First-principles data

With r²SCAN, we obtain for the substitutionally Ag-doped Σ5 (210)[001] symmetric tilt GB in fcc Cu (one Ag atom per 0.14 nm² of boundary, pulled along its normal at 0 K with the lateral lattice held, 30-site bicrystal 3.6 Å across at its narrowest with boundaries 12 Å apart, strain counted from the clean bicrystal's length, tension positive) (remark: not fully relaxed) a normal stress (at 18.75% strain) of 10.9 GPa, a normal stress (at 19.5% strain) of 10.6 GPa and a normal stress (at 21% strain) of 10.3 GPa.